Task: estimate the rev-vdW-DF2 result for the (010) surface of monoclinic PdCsBr3 (C2/m, no. 12) (21.4 Å thick film).
Answer: VBM depth below vacuum 6.13 eV

Q: What does rev-vdW-DF2 give for a sheet of SnGeSSe (P21/m) (2 layers)?
A: The VBM depth below vacuum is 4.88 eV.

Q: What does HISS give for a sheet of Hf3ZrTiSe10?
A: The VBM depth below vacuum is 6.38 eV.

Q: What does LAK give for the (110) surface of tetragonal ordered Ge0.25Si0.75 (I-42d, no. 122) (H-terminated 11.6 Å slab)?
A: The VBM depth below vacuum is 4.82 eV.

Task: estimate the vdW-DF-C09 result for the (110) surface of orthorhombic SrKBr3 (Cmcm, no. 63) (12.6 Å thick film).
Answer: VBM depth below vacuum 6.26 eV

Q: What does HLE16 give for the (110) surface of orthorhombic Zn2MgTe3 (C222_1, no. 20) (17.7 Å thick film)?
A: The VBM depth below vacuum is 7.00 eV.

Task: estimate the TASK result for a sheet of Bi2Sb2S3Te3.
Answer: VBM depth below vacuum 5.48 eV

Q: What does HISS+SOC give for the (100) surface of monoclinic Pb4AsI5 (C2/m, no. 12) (9.6 Å thick film)?
A: The VBM depth below vacuum is 5.39 eV.

Task: estimate the WC result for the (100) surface of Bi2Se3 (P21/m) (7.2 Å film).
Answer: VBM depth below vacuum 5.61 eV

Task: estimate the r²SCAN result for the (11-20) surface of trigonal Sn2Ge3C (P3m1, no. 156) (3.9 Å thick film).
Answer: VBM depth below vacuum 4.72 eV

Q: What does HSE give for the (010) surface of double perovskite calcium magnesium tungstate (5.6 Å thick film)?
A: The VBM depth below vacuum is 5.96 eV.

Q: What does r²SCAN give for the (110) surface of double perovskite Ba2NaO6I (11.7 Å thick film)?
A: The VBM depth below vacuum is 5.89 eV.